DFT results

Q: What does r²SCAN+rVV10 give for the band of the bend of SiH bonded to three Si (4 modes per cell) beside the reacting site before the step B2H6(g) → BH3* + BH3(g) (at two neighbouring top atoms (bare Si and bare Si)) on otherwise H-saturated Si(111) surface (1.2 nm² cell)?
A: The intensity-weighted mean harmonic frequency is 629 cm^-1 and the vibrational wavenumber in the harmonic approximation with hydrogen exchanged for deuterium is 469 cm^-1.

Task: estimate the PBEsol at r²SCAN's lattice result for P on N's site next to P on N's site in wurtzite GaN (space group P63mc) (charge 0, Cs symmetry, local vibrational mode: the highest of 4, mainly a stretch of Ga-P, in a phonon gap) (remark: its lab check passed, but had no case like this).
Answer: vibrational frequency in the harmonic approximation 480 cm^-1